- NbW2C2 (#166): PBEsol elastic stiffness coefficient c33 557.6 GPa, elastic stiffness coefficient c44 147.3 GPa, ν (Hill average) 0.285, longitudinal sound velocity v_l (polycrystalline) 6.362 km/s, isotropic aggregate V_S 3.490 km/s, Debye characteristic temperature from elastic data 509.1 K
- Sc3Pd2Ni (P4/mmm), -3% uniaxial strain along [110]: HSE06 (remark: doubtful) energy relative to the unstrained structure 6.345 meV atom⁻¹
- TiCu7 (#225): r2SCAN+rVV10 cell volume per atom 12 A^3/atom
- Ag2CuSn (#44): MS-PBEl (remark: doubtful: it includes the strain energy of another functional's geometry) formation enthalpy 0.0 eV per atom